| Formula | Symmetry | System | lab value | Theory | Remark | Result |
|---|---|---|---|---|---|---|
| In3AlN4 | R-3m | (11-20) surface, 8.0 Å film | - | r2SCAN+rVV10 | - | work function 4.55 eV |
| TiTaAlN | P-6m2 | (11-20) surface, 7.5 Å film | - | GAM | - | work function 3.51 eV |
| ZrVGe | I4/mmm, tetragonal | (001) surface, thickness t = 14.4 Å | - | HSE06 hybrid DFT | - | work function 2.94 eV |
| RuZn3Cd3 | C2/m | - | - | DFT (PBEsol) | - | density of states within about 0.4 eV of the Fermi level 0.385 states/eV per atom; shear modulus (Hill average) 43.86 GPa; Young's modulus (Hill average) 115.2 GPa; highest zone-centre vibration of the computed cell 231.6 cm⁻¹; energy of mixing from RuZn6 and RuCd6 in the Fm-3m structure 67.38 meV/atom; Poisson's ratio (Hill average) 0.313 |
| Ta4AlSi | P4/mcc, tetragonal | point defect B(i)^{×}, 24-atom supercell, elemental reference states | - | r2SCAN+rVV10 | doubtful: it includes the strain energy of another functional's geometry | defect formation energy 0.83 eV |
| chalcopyrite cadmium tin arsenide | - | - | band gap 0.26 eV (chalcopyrite) | LAK | - | calculated widest gap near the Fermi level 0.281 eV; calculated gap between filled and empty levels 0.281 eV |
| WAlO4 | Cmmm, orthorhombic | - | - | DFT (PBEsol) | - | density of states within about 0.4 eV of the Fermi level 0.196 states/eV per atom |
| RhNiCu2Al4 | C2, monoclinic | point defect Fe(Ni), 1 out of 4 | - | r2SCAN meta-GGA | - | density of states within about 0.4 eV of the Fermi level 0.313 states/eV per atom; spin polarisation near the Fermi level -1.23 %; net spin moment of the cell 1.394 μB; largest spin moment on one atom 1.671 μB |